formula  space group  system  theory  softest optical mode frequency at q = 0 (negative if unstable) [cm-1]
Ag12Sn3Sb  Pmm2  -  MACE-MPA-0 (machine-learned potential)  35.73
t-zirconia  -  +1.2% uniaxial strain along [001]  MACE-MPA-0 (machine-learned potential)  -48.24